SiH2OC(CH3)(CHC(CH3)(O)) adsorbed on Sc/Si-terminated ScSi(010) (axes c < a < b) | rev-vdW-DF2 (remark: the program warned about an electronic state) | minimum bond length from adsorbed-species carbon to surface scandium: 2.44 Å | minimum bond length from adsorbed-species oxygen to surface scandium: 2.04 Å | minimum bond length from adsorbed-species silicon to surface scandium: 2.75 Å | minimum bond length from adsorbed-species hydrogen to surface scandium: 2.16 Å | longest C-C bond length in the adsorbate: 1.52 Å | longest C-O bond length in the adsorbate: 1.44 Å
CH3CCHC(CH3)O adsorbed on Al/Sc-terminated Al3Sc(111) | rev-vdW-DF2 | minimum bond length from adsorbed-species carbon to surface scandium: 2.29 Å | minimum bond length from adsorbed-species hydrogen to surface scandium: 2.12 Å | minimum bond length from adsorbed-species carbon to surface aluminum: 2.15 Å | minimum bond length from adsorbed-species oxygen to surface aluminum: 1.92 Å | minimum bond length from adsorbed-species oxygen to surface scandium: 2.12 Å | longest C-C bond length in the adsorbate: 1.54 Å